DFT results

1. Si: the Si(001) surface with 1 Br, 1 Cl, 1 Si and 1 H added, structure e2a55b: PBEsol total energy change from the initial state -0.32 eV
2. SiC: 4H-SiC with 2 N and 1 Si added, structure 83bdd6: PBEsol total energy change from the initial state -1.12 eV
3. MgO: MgO with 3 N added, in charge state +1, structure fdd0ad: PBEsol total energy change from the initial state -7.25 eV
4. HfO2: polar orthorhombic HfO2 with 1 Al, 1 La and 1 O added, and 2 Hf removed, in charge state −2, structure de2065: PBEsol total energy change from the initial state -0.51 eV
5. MoSe2: monolayer MoSe2 with 3 O and 1 H added, and 1 Se removed, structure bd8d10: PBEsol total energy change from the initial state 0.16 eV
6. TiN: the TiN(001) surface with 2 O, 1 W and 3 H added, structure 37fd06: PBEsol total energy change from the initial state -8.39 eV
7. Cu: the Cu(100) surface with 2 Cu and 1 Si added, structure 41e3da: DFT-r2SCAN total energy change from the initial state -0.71 eV
8. AlN: AlN with 1 O and 2 Si added, and 2 Al removed, in charge state −2, structure 33f1de: DFT-r2SCAN total energy change from the initial state -2.48 eV
9. Ge: germanium with 1 F and 1 Ge added, in charge state +1, structure 97ddef: PBEsol total energy change from the initial state 0.91 eV
10. SiO2: α-quartz with 1 B, 1 Na and 1 H added, and 1 O removed, in charge state +2, structure 5c766a: DFT-r2SCAN total energy change from the initial state -4.13 eV
11. MoTe2: monolayer MoTe2 with 3 Mo added, structure 140e9d: PBEsol total energy change from the initial state -1.43 eV
12. ZrO2: monoclinic ZrO2 with 2 Al and 1 O added, and 2 Zr removed, in charge state −1, structure 8e8def: PBEsol total energy change from the initial state 0.01 eV